First-principles data

formula & symmetry & system & theory & remark & result \\
\hline
InLiO & P4/mmm & (001)-plane biaxial strain: +1% & GGA-PBE & without LO-TO splitting & highest zone-center phonon 356 cm⁻¹ \\
HgNi$_{3}$O$_{4}$ & Pm$\bar{3}$n & - & GGA-PBE & - & density of states within about 0.4 eV of the Fermi level 0.527 states/eV per atom; shear modulus (Hill average) 62.44 GPa; Young's modulus (Hill average) 167.9 GPa; elastic constant C11 275.4 GPa; elastic constant C12 131.4 GPa; elastic constant C44 56.79 GPa \\
AlNbO$_{2}$ & R$\bar{3}$m & - & SevenNet-l3i5 (machine-learned potential) & - & lowest optical phonon at the zone centre (negative if imaginary) -310.6 cm⁻¹ \\
AsGa$_{3}$Sb$_{2}$ & Imm2 & uniaxial [100] strain of -2.4% & GGA-PBE & - & volume 27.4 Å³ per atom \\
Ge$_{3}$S$_{2}$Sn$_{2}$Te$_{3}$ & Cm & ε = -2.4% along [010], all other strain components zero & GGA-PBEsol & - & energy relative to the unstrained cell 4.933 meV/atom; uniaxial stress, positive in tension -2.538 GPa \\
HfO$_{4}$Zr & Cmmm & (001)-plane biaxial strain: +3% & PBE0@PBE & - & computed smallest direct gap 6.162 eV \\
N$_{4}$PbSi$_{2}$ & Pm & - & GFN1-xTB (tight binding) & - & bulk modulus 123 GPa \\
WGe2 & I4/mmm & - & r2SCAN meta-GGA & without LO-TO splitting & highest zone-center phonon 274 cm⁻¹ \\
CGe$_{4}$ & C2/m & - & PET-OMAD-S (machine-learned potential) & - & bulk modulus 92 GPa \\
cubic O$_{3}$SrZr & Pm$\bar{3}$m & at 5 GPa & GGA-PBE & - & electron effective mass 0.50 electron masses \\
NiAs-type MoN & P6$_{3}$/mmc & (10$\bar{1}$0)-plane biaxial strain: -2.4% & GGA-PBE & - & density of states within about 0.2 eV of the Fermi level 0.451 states/eV per atom; mean Fermi velocity 7.132 10⁵ m/s \\
AlInN$_{2}$ & Pmn2$_{1}$ & (001)-plane biaxial strain: +1.5% & GGA-PBE & - & hole mass (harmonic mean over directions) 0.411 m_e; energy relative to the unstrained cell 5.660 meV/atom; mean in-plane stress, positive in tension 4.638 GPa \\
GaAl3P3As & R3m & +2.4% uniaxial strain along [0001] & r2SCAN+D3(BJ) & - & computed band gap 1.55 eV \\
L12 FeNi3 & Pm-3m & - & PET-OMat-S (machine-learned potential) & without LO-TO splitting & highest zone-center phonon 278 cm⁻¹ \\
CHfN$_{2}$Zr$_{2}$ & I4mm & (001)-plane biaxial strain: +1.6% & GGA-PBE & - & strain normal to the (001) plane -0.713 % \\
Hf3GeSn2 & P-6m2 & - & rev-vdW-DF2 & - & density of states within about 0.2 eV of the Fermi level 0.450 states/eV per atom \\